Calculated properties

When YCsGeS3 (No. 11) is calculated with r2SCAN+rVV10, the volume is 29.2 Å³ per atom.
When C30H44P2PtS2 (No. 2) is calculated with r2SCAN+rVV10, the electron density of states mass is 7.5 m_e, the effective density of conduction states at 300 K is 5.1e+20 per cm³, the distance to the next conduction band is 0.21 eV, the hole mass is 9.5 m_e, the hole density of states mass is 11 m_e and the effective density of valence states at 300 K is 9.7e+20 per cm³.
When Bi2Sc2Ca2As (No. 139) is calculated with r2SCAN+rVV10, the unscreened plasma energy of free electrons is 2.29 eV, the least unscreened plasma energy over polarisations is 0.91 eV, the lowest plasmon is 13.30 eV, the sunlight absorbed by an opaque piece is 60 %, the daylight through a 10 nm film is 36 % and the width of hyperbolic range is 0.18 eV.
When Sn3Au8La3 (No. 71) is calculated with r²SCAN, the reflectance (450 nm) is 55 %, the reflectance (550 nm) is 61 %, the reflectance (633 nm) is 67 % and the reflectance (650 nm) is 68 %.